Simulation summary

DFT (r2SCAN) predicts that Tl3MnO4 (space group P6_3) (remark: the magnetic order is undecided) has a magnetic moment of 0.25 μ_B/atom.

DFT (r2SCAN) predicts that Rb4PaO5 (space group I4) (remark: the magnetic order is undecided) has a magnetic moment of 0.10 μ_B/atom.